DFT results

## RuHCl(CO)3 adsorbed on the Ru(0001) surface
rev-vdW-DF2 results
remark: a ligand is bound by another atom than usual; some starts fell apart, so it may be short-lived
net atoms-in-molecules (AIM) charge of the adsorbate: -1.18 e
work-function difference between the surface with and without the adsorbate, one adsorbate per 1.02 nm²: 0.38 eV
highest harmonic wavenumber of the adsorbate: 2019 cm-1

## CH3C(C)CCH3 on Ru/Si-terminated RuSi(110) (CsCl prototype)
rev-vdW-DF2 results
net atoms-in-molecules (AIM) charge of the adsorbate: -1.65 e
work-function difference between the surface with and without the adsorbate, one adsorbate per 0.97 nm²: -0.72 eV
highest harmonic wavenumber of the adsorbate: 3027 cm-1

## adsorption structure of AsH3 on unterminated cubic TaN(100), distorted, not dissociated, surface concentration 0.65E14 cm-2
r²SCAN+rVV10 results
remark: the thin slab distorts; the surface is metastable, as it has a lower form; at best metastable, as a reacted form is lower in r2SCAN+rVV10
net QTAIM charge of the adsorbate: 0.04 e
work function change upon adsorption: -0.33 eV

## py adsorbed on a clean tantalum (110) surface (py = pyridine), not dissociated, surface concentration 0.81E14 cm-2
r²SCAN+rVV10 results
net QTAIM charge of the adsorbate: -1.95 e
work function change upon adsorption: -0.80 eV

## NEt3 adsorbed on hydroxylated monoclinic HfO2(-111), with 2.3 terminal OH and 2.3 bridging OH per nm², not dissociated, surface concentration 0.76E14 cm-2
r²SCAN+rVV10 results
net QTAIM charge of the adsorbate: 0.06 e
adsorption-induced vacuum level shift: -0.65 eV

## SiH4 adsorbed on Si(100)-(2×1), with one Cl on each dimer atom, coverage 0.85 per nm², intact
r²SCAN+rVV10 results
net QTAIM charge of the adsorbate: 0.01 e
adsorption-induced vacuum level shift: 0.01 eV

## Ni(acac) adsorbed on Si-terminated NiSi2(111), acac: acetylacetonate
rev-vdW-DF2 results
net atoms-in-molecules (AIM) charge of the adsorbate: -1.78 e
work-function difference between the surface with and without the adsorbate, one adsorbate per 1.15 nm²: -0.37 eV
highest harmonic wavenumber of the adsorbate: 3067 cm-1

## Ti(cyclo[CCHCHCHCH])(N(CH3)2)3 adsorbed on Si-terminated C49-TiSi2(021) (axes a < c < b)
rev-vdW-DF2 results
net atoms-in-molecules (AIM) charge of the adsorbate: -1.21 e
work-function difference between the surface with and without the adsorbate, one adsorbate per 1.9 nm²: -1.39 eV
highest harmonic wavenumber of the adsorbate: 3143 cm-1

## bis(1-dimethylamino-2-propoxo)nickel adsorbed on α-cristobalite SiO2(101) with 4.9 single silanols per nm², not dissociated, surface concentration 0.61E14 cm-2
r²SCAN+rVV10 results
net QTAIM charge of the adsorbate: 0.15 e
adsorption-induced vacuum level shift: -1.13 eV

## CH3C(O)CHCCH adsorbed on Mo(321)
rev-vdW-DF2 results
net atoms-in-molecules (AIM) charge of the adsorbate: -1.67 e
work-function difference between the surface with and without the adsorbate, one adsorbate per 1.11 nm²: -0.43 eV
highest harmonic wavenumber of the adsorbate: 3050 cm-1

## atomic Cl adsorbed on hydroxylated monoclinic ZrO2(001), with 7.5 bridging OH per nm², coverage 0.93 per nm²
r²SCAN+rVV10 results
net QTAIM charge of the adsorbate: -0.45 e
adsorption-induced vacuum level shift: 0.20 eV
modulus of the adsorbate's Hirshfeld-projected spin magnetic moment: 0.38 μB

## adsorbed Al(CH3CH(CH3)O)(CH3) on γ-TiAl(110) with Al termination
rev-vdW-DF2 results
net atoms-in-molecules (AIM) charge of the adsorbate: -0.48 e
work-function difference between the surface with and without the adsorbate, one adsorbate per 1.37 nm²: -0.39 eV
highest harmonic wavenumber of the adsorbate: 3022 cm-1

## CH4 on hydroxylated β-Ga2O3(010) with 5.8 μ1-OH and 5.8 bridging OH per nm², not dissociated, surface concentration 0.73E14 cm-2
r²SCAN+rVV10 results
net QTAIM charge of the adsorbate: 0.00 e
adsorption-induced vacuum level shift: -0.03 eV

## NH adsorbed on Si-terminated hexagonal MoSi2(10-11)
rev-vdW-DF2 results
net atoms-in-molecules (AIM) charge of the adsorbate: -1.39 e
work-function difference between the surface with and without the adsorbate, one adsorbate per 1.07 nm²: -0.33 eV
highest harmonic wavenumber of the adsorbate: 3404 cm-1

## CHCC adsorbed on Al/Ni-terminated NiAl(110)
rev-vdW-DF2 results
net atoms-in-molecules (AIM) charge of the adsorbate: -1.76 e
work-function difference between the surface with and without the adsorbate, one adsorbate per 0.94 nm²: -0.20 eV
highest harmonic wavenumber of the adsorbate: 3046 cm-1

## cyclo[CH2CH2CHCHCH] adsorbed on Sc/Si-terminated ScSi(010) (axes c < a < b)
rev-vdW-DF2 results
net atoms-in-molecules (AIM) charge of the adsorbate: -0.77 e
work-function difference between the surface with and without the adsorbate, one adsorbate per 1.16 nm²: 0.17 eV
highest harmonic wavenumber of the adsorbate: 3084 cm-1

## CH2C adsorbed on the Ir(211) surface
rev-vdW-DF2 results
net atoms-in-molecules (AIM) charge of the adsorbate: -0.35 e
work-function difference between the surface with and without the adsorbate, one adsorbate per 1.09 nm²: -0.30 eV
highest harmonic wavenumber of the adsorbate: 3088 cm-1

## acetylacetone (enol) adsorbed on Ge(100)-(2×1), with one Cl on each dimer atom, not dissociated, surface concentration 0.78E14 cm-2
r²SCAN+rVV10 results
net QTAIM charge of the adsorbate: 0.03 e
adsorption-induced vacuum level shift: -0.21 eV

## SiH2I2 on clean α-Al2O3(0001), not dissociated, surface concentration 0.73E14 cm-2
r²SCAN+rVV10 results
remark: at best metastable, as a reacted form is lower in r2SCAN+rVV10
net QTAIM charge of the adsorbate: 0.01 e
adsorption-induced vacuum level shift: 0.16 eV

## Hf(HN(CH3)2)(N(CH3)2)3(NH) adsorbed on Hf/N-terminated HfN(100)
rev-vdW-DF2 results
remark: the program warned about an electronic state
net atoms-in-molecules (AIM) charge of the adsorbate: -1.13 e
work-function difference between the surface with and without the adsorbate, one adsorbate per 1.54 nm²: -0.79 eV
highest harmonic wavenumber of the adsorbate: 3390 cm-1

## acetic acid adsorbed on β-Si3N4(0001) with 6.0 NH2 and 6.0 NH per nm², not dissociated, surface concentration 0.67E14 cm-2
r²SCAN+rVV10 results
net QTAIM charge of the adsorbate: -0.10 e
adsorption-induced vacuum level shift: 0.38 eV

## SiH2 adsorbed on the clean anatase TiO2(101) surface, not dissociated, surface concentration 0.86E14 cm-2
r²SCAN+rVV10 results
remark: the gap nearly closes, so it's sensitive to the cell and method
net QTAIM charge of the adsorbate: 1.67 e
adsorption-induced vacuum level shift: -0.68 eV

## Cu(cyclo[CCHCHCHCH]) adsorbed on Al-terminated θ-CuAl2(001)
rev-vdW-DF2 results
net atoms-in-molecules (AIM) charge of the adsorbate: -1.98 e
work-function difference between the surface with and without the adsorbate, one adsorbate per 1.46 nm²: -0.24 eV
highest harmonic wavenumber of the adsorbate: 3124 cm-1

## atomic H adsorbed on fluorinated hexagonal La2O3(0001), with 15.0 F per nm², surface concentration 0.83E14 cm-2
r²SCAN+rVV10 results
remark: one of several forms of this termination; the surface is metastable, as it has a lower form
net QTAIM charge of the adsorbate: 0.57 e
adsorption-induced vacuum level shift: -0.17 eV
modulus of the adsorbate's Hirshfeld-projected spin magnetic moment: 0.00 μB

## adsorbed Si(CH3)(OC(CH3)(CHC(CH3)(O))) on cobalt (0001)
rev-vdW-DF2 results
net atoms-in-molecules (AIM) charge of the adsorbate: -0.49 e
work-function difference between the surface with and without the adsorbate, one adsorbate per 0.85 nm²: -0.95 eV
highest harmonic wavenumber of the adsorbate: 3088 cm-1

## SiF4 adsorbed on the clean TiN(100) surface, not dissociated, surface concentration 0.86E14 cm-2
r²SCAN+rVV10 results
net QTAIM charge of the adsorbate: -0.10 e
work function change upon adsorption: 0.57 eV

## H2S adsorbed on bare Cu(110), coverage 0.93 per nm², intact
r²SCAN+rVV10 results
net QTAIM charge of the adsorbate: 0.09 e
work function change upon adsorption: -0.53 eV

## SOCl2 adsorbed on a bare CoSi2(111) slab with a Si-Co-Si surface trilayer, not dissociated, surface concentration 0.91E14 cm-2
r²SCAN+rVV10 results
remark: at best metastable, as a reacted form is lower in r2SCAN+rVV10
net QTAIM charge of the adsorbate: -0.35 e
work function change upon adsorption: 0.31 eV

## cyclo[CH2CH2CH2CH2CH2CH](ads) on Rh(111)
rev-vdW-DF2 results
net atoms-in-molecules (AIM) charge of the adsorbate: -0.03 e
work-function difference between the surface with and without the adsorbate, one adsorbate per 1.01 nm²: -0.88 eV
highest harmonic wavenumber of the adsorbate: 2969 cm-1

## AlBrI3 adsorbed on the (110) facet of Al3Ta with Al as the terminating layer
rev-vdW-DF2 results
remark: a bond is so stretched that an adsorbate may be little more than its pieces; some starts fell apart, so it may be short-lived
net atoms-in-molecules (AIM) charge of the adsorbate: -1.67 e
work-function difference between the surface with and without the adsorbate, one adsorbate per 1.4 nm²: 0.77 eV
highest harmonic wavenumber of the adsorbate: 292 cm-1

## CHCCHCCH adsorbed on the (100) facet of RuAl with Al as the terminating layer
rev-vdW-DF2 results
net atoms-in-molecules (AIM) charge of the adsorbate: -3.79 e
work-function difference between the surface with and without the adsorbate, one adsorbate per 1.07 nm²: 0.29 eV
highest harmonic wavenumber of the adsorbate: 2984 cm-1